PdAuAg, (100) film, about 9 Å thick (on the ordered crystal's own axes), with Cu for the outermost Ag by HSE06 -> vacuum work function 4.87 eV